Simulation summary

harmonic transition-state theory on RPBE//rev-vdW-DF2 predicts that the reaction Al(CH3CH(CH2)CH3)2(Me-amd)* → Al(CH3CH(CH2)CH3)(Me-amd)* + CH3CH(CH2)CH3* on Al/Ru-terminated RuAl(110) (Me-amd: N,N'-dimethylacetamidinate) has a log10 of the backward rate constant in s⁻¹ (300 °C, per site at unit coverages) of -1.7 and a log10 of the reaction probability per collision from the gas (300 °C) of -16.8.
harmonic transition-state theory on optB88-vdW//rev-vdW-DF2 predicts that SiHCl3* → SiHCl2* + Cl* on CoSi2(111), Si-terminated, 6.3 CH2CHCH2 nm⁻² precoverage (surface cell area 1.12 nm²) (remark: the same calculation in rev-vdW-DF2 missed its lab check on clean surfaces' barriers; the surface itself rearranges; the layer rearranges into a higher form than its reference, and a lower one may exist; an adsorbed state may be short-lived; the search may have missed a lower arrangement of the layer; the barrier may be too low, as DFT didn't follow the whole path) has a log10 of the backward rate constant in s⁻¹ (300 °C, per site at unit coverages) of -7.4.
harmonic transition-state theory on optB88-vdW//rev-vdW-DF2 gives the reaction Si3H8* → SiH3SiHSiH3* + H* on Si-terminated MnP-type RhSi(011) (axes b < a < c) precovered with 4.4 CH2CHCH2 per nm² (surface cell area 1.58 nm²) (remark: the same calculation in rev-vdW-DF2 missed its lab check on clean surfaces' barriers; the layer rearranges into a higher form than its reference, and a lower one may exist; a pose with a barely broken bond is lower; an adsorbed state may be short-lived; the saddle has no imaginary mode on a rigid slab; the barrier may be too low, as DFT didn't follow the whole path) a log10 of the backward rate constant in s⁻¹ (300 °C, per site at unit coverages) of 3.9.
harmonic transition-state theory on optB88-vdW//rev-vdW-DF2 predicts that the dissociation of adsorbed Mo(NH2)(CO)4 into adsorbed Mo(NH)(CO)4 and H on Mo/N-terminated β-Mo2N(001) (remark: the same calculation in rev-vdW-DF2 missed its lab check on barriers; the barrier may be far too high, as the path may not begin at the reactant's lowest pose) has a log10 of the backward rate constant in s⁻¹ (300 °C, per site at unit coverages) of 2.3.
harmonic transition-state theory on RPBE//rev-vdW-DF2 predicts that the surface reaction SiH4_ad → SiH3_ad + H_ad on Si-terminated TaSi2(10-12) in the presence of 6.5 coadsorbed I per nm² (surface cell area 1.53 nm²) (remark: the surface itself rearranges; the layer rearranges into a higher form than its reference, and a lower one may exist; an adsorbed state may be short-lived; the barrier may be far too high, as the path may not begin at the reactant's lowest pose; the search may have missed a lower arrangement of the layer; getting through the layer probably has a higher barrier) has a log10 of the backward rate constant in s⁻¹ (300 °C, per site at unit coverages) of 9.5.
harmonic transition-state theory on RPBE//rev-vdW-DF2 gives CO decomposition (CO* → C* + O*) on Si-terminated NbSi2(10-12) predosed with 13.7 Si per nm² (surface cell area 1.53 nm²) (remark: the layer has a lower arrangement that the search missed; the surface itself rearranges) a log10 of the backward rate constant in s⁻¹ (300 °C, per site at unit coverages) of -4.5 and a log10 of the reaction probability per collision from the gas (300 °C) of -8.0.
harmonic transition-state theory on rev-vdW-DF2 gives the reaction Ti(CH3)Cp2* → TiCp2* + CH3* on Si/Ti-terminated Ti5Si3(0001) (remark: this method missed its lab check on barriers; the program warned about an electronic state) a log10 of the backward rate constant in s⁻¹ (300 °C, per site at unit coverages) of 0.6.
harmonic transition-state theory on RPBE//rev-vdW-DF2 gives the reaction RhCp(CO)2* → Rh(CO)2* + (Cp)* on Rh(111) (remark: a ligand is bound by another atom than usual; it probably has a faster way to split; DFT didn't follow the whole path) a log10 of the backward rate constant in s⁻¹ (300 °C, per site at unit coverages) of 6.1.
harmonic transition-state theory on rev-vdW-DF2 gives the reaction HI* → H* + I* on Ir(111) precovered with 1.9 (Cp) per nm² (surface cell area 1.61 nm²) (remark: this method missed its lab check on clean surfaces' barriers; the layer has a lower arrangement that the search missed; counts from the reactant's rearranged layer; the top may be too high, as its layer is in a higher form than the reactant's; the saddle is mainly another motion than the bond's breaking) a log10 of the backward rate constant in s⁻¹ (300 °C, per site at unit coverages) of -4.1.
harmonic transition-state theory on RPBE//rev-vdW-DF2 gives the step CH3NC(CH2)NCH2* → CH3NC(CH2)N* + CH2* on the θ phase of CuAl2, (101) facet, Al/Cu-terminated (remark: a lower minimum than the products' lies just after the saddle) a log10 of the backward rate constant in s⁻¹ (300 °C, per site at unit coverages) of 0.4.
harmonic transition-state theory on optB88-vdW//rev-vdW-DF2 gives the elementary step SiH3Cl(ads) → SiH3(ads) + Cl(ads) on CO-precovered (5.7 nm⁻²) δ-Ni2Si(100) with Ni termination, indexed in the b < a < c setting (surface cell area 1.05 nm²) (remark: the same calculation in rev-vdW-DF2 missed its lab check on clean surfaces' barriers; the layer rearranges into a higher form than its reference, and a lower one may exist; the barrier may be too high, as the path starts above the reactants' lowest state; no saddle was found on the path) a log10 of the backward rate constant in s⁻¹ (300 °C, per site at unit coverages) of 5.9.
harmonic transition-state theory on RPBE//rev-vdW-DF2 gives the reaction H2O* + O* → 2 OH* on Al/Rh-terminated RhAl(110) precovered with 6.9 Al(CH3) per nm² (surface cell area 1.01 nm²) (remark: the surface itself rearranges; the layer rearranges into a higher form than its reference, and a lower one may exist; an adsorbed state may be short-lived) a log10 of the backward rate constant in s⁻¹ (300 °C, per site at unit coverages) of -0.1.